DFT results

- gaseous [Ga(NEtMe)]2: PBE0-D3(BJ) molecular dipole moment 0.00 D, ε_HOMO -4.90 eV, computed HOMO/LUMO gap, ΔE_H-L 3.67 eV, ZPE 576.8 kJ mol⁻¹, S° at T = 298 K 506 J/(mol K), ω of the strongest IR band (harmonic) 2977 1/cm
- a-InGaZnO4 obtained at a quenching rate of 3 K ps⁻¹, In atom (neighbours O at 2.06, 2.11, 2.21, 2.30, 2.33 and 2.34 Å; nearest metal Ga at 3.10 Å; 2.89 Å from the defect) at interstitial H (charge 0; as H on metal; nearest metals Zn at 1.7 Å, Ga at 2.1 Å, Ga at 2.6 Å, In at 2.9 Å and In at 3.3 Å): HSE06 on r2SCAN geometries (remark: a learned potential made the glass; the structure isn't a minimum in HSE06; this form is never the stable one in HSE06) N_s↑ − N_s↓ in the atom's PAW sphere -0.002 electrons, p-electron spin moment of the atom within its PAW sphere -0.002 electrons, d-projected spin population within the atomic PAW sphere -0.001 electrons
- 4-atom Mo nucleus on a Ta(110) substrate, lowest-energy structure found, unreacted with the surface: r2SCAN+rVV10 (remark: this method missed its lab check) binding energy per atom relative to isolated adatoms (positive = bound) 0.49 eV, reaction energy for cluster(N) → cluster(N−1) + isolated adatom, all adsorbed 0.86 eV, E/atom above the bulk metal 0.65 eV, per-atom atomization energy of the supported cluster, to free atoms and the bare surface 5.34 eV, splitting energy into 2-atom + 2-atom adsorbed clusters 1.03 eV
- Mo_N (inner site) in free-standing monolayer MoSi2N4: r2SCAN+rVV10 (remark: such values missed their lab check) (+/0) thermodynamic transition level above the valence band edge 0.03 eV, (+/0) thermodynamic transition level below the conduction band edge 1.88 eV, vacuum-referenced (+1/0) charge transition level -5.44 eV, (0/-) thermodynamic transition level above the valence band edge 1.66 eV, (0/-) thermodynamic transition level below the conduction band edge 0.25 eV, vacuum-referenced (0/-1) charge transition level -3.81 eV
- Mg_Mo in Mo(100) (site depth 4.6 Å): r2SCAN+rVV10 on rescaled rev-vdW-DF2 geometries (remark: the same calculation in rev-vdW-DF2 missed its lab check on pure metals; run without spin, though it may be magnetic) E_f(Mg_Mo) with respect to solid Mg and Mo 1.35 eV
- CH3CHCHCH2 on the (10-11) surface of ruthenium: r2SCAN+rVV10//rev-vdW-DF2 (remark: the same calculation in rev-vdW-DF2 missed its lab check) formation energy referenced to gas-phase CH4 and H2 1.93 eV
- interstitial La atom in hydrogenated amorphous silicon containing 10 at.% hydrogen, charge: +1, configurational average over supercells: r2SCAN (remark: a learned potential made the glass) total magnetic moment in the initial state of migration 0 μ_B, La nearest-neighbor distance before migration 2.74 Å, strain energy of the glass in the initial state of migration 0.82 eV
- the aqueous cleavage of the Si-Ge bond of Si(GeH3)(OH)2-GeH3 (a cluster model of SiGe) by H2F3⁻, 3 further explicit waters, etchant at 1 mol/L, associative path: LC-ωPBE-D3(BJ)/SMD//B3LYP-D4 (remark: this method missed its lab check) G(Int3) − G(separated reactants) at 25 °C (Int3: bond cleaved, new group on the centre) 45.5 kJ mol⁻¹, Gibbs free energy of the fourth transition state (5 H transfers) relative to the separated reactants at 25 °C 46.5 kJ mol⁻¹, Gibbs energy ΔG of the post-reactive complex relative to the reactants at infinite separation (25 °C) -84.6 kJ mol⁻¹
- gas-phase ligand exchange Mo(CH2CHCH2)Cp(CO)2 + Si2H6 → MoHCp(CO)2 + CH2CHCH2SiH2SiH3: r2SCAN-D4//ωB97X-D3(BJ) (remark: not checked against measurements) Δ‡H at 298 K (singlet PES, referenced to separated reactants) 156.3 kJ mol⁻¹
- amorphous form of Ga2O3, Ga atom (neighbours O at 1.80, 1.87, 1.89 and 1.90 Å; nearest metal Ga at 2.94 Å; 2.37 Å from the defect) at interstitial H (charge +1; as a hydroxyl; nearest metals Ga at 2.4 Å, Ga at 2.6 Å, Ga at 2.6 Å, Ga at 3.1 Å and Ga at 3.4 Å): r2SCAN ΔSCF (remark: not checked against measurements; a learned potential made the glass; includes a lasting rearrangement of the glass; without the cell's charged background, about 0.2 eV higher per unit of positive charge) ΔBE(Ga 2p) relative to the Ga mean in the defect-free film 0.42 eV
- a-SiO2 with a surface OH coverage of 4.1 per nm², reaction O-H* + Mo(NMe2)4 → O-Mo(NMe2)3* + HNMe2 (Mo(NMe2)4 = tetrakis(dimethylamido)molybdenum) at a full inhibitor layer of (dimethylamino)trimethylsilane (bound by SiMe3(NMe2) + H* → SiC3H9* + C2H7N; 2.8 per nm²), less one molecule per cell,, A = 1.45 nm² per cell: r2SCAN+rVV10 (remark: not checked against measurements; its electronic state is in doubt; one patch of a glass that a learned potential made; the slab has a lower form) adsorbed-product state energy with respect to the isolated reactants -1.00 eV
- neutral N atom interacting with a neutral Sc atom in vacuum, lowest-energy state found, classical scattering from the repulsive branch, as a function of c.m. collision energy: scalar-relativistic r2SCAN (remark: not checked against measurements; the basis may hold a barely bound electron too tightly) cross section for momentum transfer at an energy of 300 eV 1.16 Å², cross section for momentum transfer at an energy of 1000 eV 0.520 Å², cross section for momentum transfer at an energy of 3000 eV 0.207 Å²